At the r2SCAN on HSE06 geometries level, the V$_{N}$–H$_{i}$ center in beta-N$_{4}$Si$_{3}$ (charge +1, spin 1/2, on the N site with 3 Si at a mean 1.73 Å, about Cs symmetry, nucleus: N with 3 Si at 1.71 to 1.74 Å, 3.8 Å from the atom with the most spin, mean of 2 alike) (remark: this charge is never the stable one; in a test radical the isotropic part was over 25% off the all-electron value) shows a ¹⁴N isotropic hyperfine coupling constant of 8.51 MHz and an axial part b of the ¹⁴N hyperfine interaction (A∥ = a$_{iso}$ + 2b) of 1.34 MHz.